First-principles data

r²SCAN gives Ag2PdF4 (I4/mmm) a high-frequency dielectric constant of 3.32, an ε$_{ion}$ of 3.83, an optical index n of 1.82, a birefringence Δn of 0.047, a sub-bandgap reflectance of 0.085 and an electronic polarisability of 10.9 Å³ per formula unit. r2SCAN+U and HSE06 predicts that RbMnO$_2$ (P$\bar{1}$, No. 2) has a high-frequency dielectric constant of 3.28, an ε$_{ion}$ of 4.64, an optical index n of 1.81, a birefringence Δn of 0.375, a sub-bandgap reflectance of 0.083 and an electronic polarisability of 7.09 Å³ per formula unit. HSE06 predicts that potassium zirconate (K$_2$ZrO$_3$) (Pnma, No. 62) has a high-frequency dielectric constant of 2.82, an optical index n of 1.68, a birefringence Δn of 0.111, a sub-bandgap reflectance of 0.064 and an electronic polarisability of 9.65 Å³ per formula unit. r2SCAN and r2SCAN+rVV10 gives Ge$_4$TeSe$_3$ (Pmn2$_1$, No. 31) (remark: has imaginary modes) a high-frequency dielectric constant of 30.0, an optical index n of 5.47, a birefringence Δn of 1.127, a sub-bandgap reflectance of 0.478, an electronic polarisability of 41.9 Å³ per formula unit and a highest polar longitudinal optical phonon frequency of 193 cm⁻¹.